Simulation summary

| formula | symmetry | system | theory | remark | energy of formation [eV] | measured |
|---|---|---|---|---|---|---|
| TiN | Fm-3m | neutral V_N, removed N referred to the pure element | RPBE on rescaled r²SCAN geometries | not checked against measurements | 2.11 | - |
| ZrC | Fm-3m | neutral V_Zr, reconstructed, with host C displaced off the lattice sites, removed Zr referred to the pure element | r2SCAN meta-GGA | not checked against measurements | 8.07 | - |
| Ti2CN | I4_1/amd | neutral V_Ti, removed Ti referred to the pure element | r²SCAN+rVV10 on rescaled r²SCAN geometries | not checked against measurements | 5.76 | - |
| Ta | Im-3m | neutral Ta vacancy | PBEsol on rescaled r²SCAN geometries | not checked against measurements | 3.20 | Ta (bcc, Im-3m): vacancy formation energy 3.1 eV (quenched resistivity) |
| MoN | Pnma | neutral V_Mo, removed Mo referred to the pure element | PBEsol on rescaled r²SCAN geometries | not checked against measurements; the defect's cell may have distorted, which slightly raises its energy | 1.38 | - |
| Ti | P6_3/mmc | neutral V_Ti | PBEsol on rescaled r²SCAN geometries | not checked against measurements | 2.19 | Ti (β (bcc), Im-3m): vacancy formation energy 1.55 eV |
| Al3Ni2 | P-3m1 | neutral V_Al, the lowest of the inequivalent Al sites, removed Al referred to the pure element | r²SCAN+rVV10 on rescaled r²SCAN geometries | not checked against measurements | 3.28 | - |
| Ti2N | P4_2/mnm | neutral V_N, removed N referred to the pure element | RPBE on rescaled r²SCAN geometries | not checked against measurements | 3.74 | - |